DFT results

[r2SCAN+rVV10] a shorted capacitor of wurtzite Al0.67Sc0.33N (0001) between Ta-ended TaN(111) electrodes, 8 cation planes thick, ordered alloy with zigzag chains of the rarer cation, rock-salt TaN strained to fit the film, abrupt single-domain model, polarized from bottom to top, with one N moved from the film's outermost layer into the electrode at the top interface, one per 55 Å², neutral cell, planes counted from the interface that the polarization points away from (remark: not checked against measurements; the electrode is strained by up to 5.4%; an electrode reconstructed; the defect may be spread over several sites): defect-induced band shift relative to the Fermi level in cation plane 1 = -0.06 eV, defect-induced band shift relative to the Fermi level in cation plane 2 = -0.03 eV, defect-induced band shift relative to the Fermi level in cation plane 3 = -0.02 eV, defect-induced band shift relative to the Fermi level in cation plane 4 = 0.01 eV, defect-induced band shift relative to the Fermi level in cation plane 5 = 0.01 eV, defect-induced band shift relative to the Fermi level in cation plane 6 = 0.04 eV
[r2SCAN+rVV10] shorted parallel-plate capacitor made of (0001)-oriented WZ Al0.67Sc0.33N and (111)-oriented, titanium-terminated TiN electrodes, 8 cation planes thick, ordered alloy with zigzag chains of the rarer cation, rock-salt TiN strained to fit the film, abrupt single-domain model, polarized from bottom to top, with one added H atom in the layer of cation plane 6 from the bottom, one per 55 Å², neutral cell, planes counted from the interface that the polarization points away from (remark: not checked against measurements; the electrode is strained by up to 5.6%): defect-induced band shift relative to the Fermi level in cation plane 1 = -0.06 eV, defect-induced band shift relative to the Fermi level in cation plane 2 = -0.24 eV, defect-induced band shift relative to the Fermi level in cation plane 3 = -0.43 eV, defect-induced band shift relative to the Fermi level in cation plane 4 = -0.56 eV, defect-induced band shift relative to the Fermi level in cation plane 5 = -0.69 eV, defect-induced band shift relative to the Fermi level in cation plane 6 = -0.89 eV